DFT results

| Crystal | Space group | System | Theory | Remark | Substitutional energy [eV] |
|---|---|---|---|---|---|
| La2Au4Al3Si | P-4m2 | Pd substituting for Au (site 1 of 3), 1 in 16 | r2SCAN+D3(BJ)-ATM+SOC | doubtful: it includes the strain energy of another functional's geometry | -0.2 |
| wurtzite InN | P63mc | Nb substituting for In, 1 in 18 | DFT-HSE06 | doubtful: it includes the strain energy of another functional's geometry | -1.2 |
| RbCoCl3 (rubidium cobalt trichloride) | P6_3/mmc | bismuth at the cobalt position, 1 out of 6 | MACE-MPA-0 (machine-learned potential) | - | -0.4 |
| TaMo7 | R-3m | V substituting for Mo (site 2 of 4), 1 in 28 | PET-MAD-S 1.6 (machine-learned potential) | - | -0.4 |
| Ru2NiCuAl4 | Cm | Pt substituting for Ni, 1 in 4 | DFT-r2SCAN | - | -0.8 |
| Mg3Ru3Ga2B | P31m | mercury at the gallium position, 1 out of 6 | DFT-HSE06 | doubtful: it includes the strain energy of another functional's geometry | 1.3 |
| Cd4HgS3Te2 | Cm | phosphorus at the tellurium position (site 1 of 2), 1 out of 6 | DFT-HSE06 | - | 1.6 |
| SnHg3Se4 | I-42m | aluminum at the tin position, 1 out of 4 | DFT-r2SCAN | - | -1.3 |